Computed values

TaRh2Au (space group Pmmn, No. 59) | DFT-r2SCAN | interband ε2 (3 eV) 24 | interband ε2 (5 eV) 11
Ba2AgGe3 (space group Fmmm, No. 69) | DFT-r2SCAN | interband ε2 (0.5 eV) 9.4 | interband ε2 (0.75 eV) 23 | interband ε2 (1 eV) 22 | interband ε2 (1.25 eV) 14 | interband ε2 (1.5 eV) 13 | interband ε2 (2 eV) 15
Sc4MgIn5 (space group P4/mmm, No. 123) | DFT-r2SCAN | interband ε2 (0.5 eV) 54 | interband ε2 (0.75 eV) 47 | interband ε2 (1 eV) 25 | interband ε2 (1.25 eV) 22 | interband ε2 (1.5 eV) 19 | interband ε2 (2 eV) 21
Ca2NiPdZn (space group Imm2, No. 44) | DFT-r2SCAN | interband ε2 (0.5 eV) 38 | interband ε2 (0.75 eV) 32 | interband ε2 (1 eV) 20 | interband ε2 (1.25 eV) 21 | interband ε2 (1.5 eV) 16 | interband ε2 (2 eV) 11